Calculated properties

Task: estimate the r²SCAN+U result for Mn₂Si(P₂O₇)₂ (space group No. 15) (calculated at 300 K).
Answer: cubic force at classical thermal amplitudes (% of harmonic) 13, percentage contribution of four-phonon processes to the scattering of heat-carrying phonons 22 and tunnelling contribution as a percentage of thermal conductivity 30

Task: estimate the r2SCAN result for Cs₂Th(AsO₄)₂ (space group No. 141) (remark: has imaginary modes).
Answer: softest phonon mode frequency (negative if unstable) -19 1/cm and phonon cutoff frequency 916 1/cm